Formula & Space group & Case & Method & Remark & Result \\
\hline
HfPo(001) surface & Fm3̄m & 5.9 Å film & GAM & - & surface energy -1.1 J m⁻² \\
TiCuGe & P6₃mc & - & PET-OMAD-S (machine-learned potential) & - & bulk modulus 135 GPa \\
HfSb & P2₁3 & Zr substituting for Hf, 1 in 16 & HSE06 & doubtful: it includes the strain energy of another functional's geometry & ΔE_sub -0.4 eV \\
Hf3ZrO8 & I-42m & - & r2SCAN & - & average volume per atom 11 A^3/atom \\
V₂Mo₂S₃Te₅ & P3m1 & neutral vanadium on the Te site (site 5 of 5), 36-atom cell & rVV10 & - & mean radial displacement of the defect's first coordination shell (positive outward) 0.104 Å; maximum host-atom displacement 0.420 Å \\
Ni₆SnMn & Fm3̄m & - & r2SCAN & - & theoretical VBM–CBM gap 0.0 eV \\
AlCu₂CaS₄ & I4̄2m & neutral Al vacancy, 32-atom cell, from the pure elements & PET-OMat-S (machine-learned potential) & - & ΔE_f 4.8 eV \\
β-AuTi₃ & Pm3̄n & - & r2SCAN & - & electronic density of states near the Fermi level (within about 0.4 eV) 0.992 states/eV per atom \\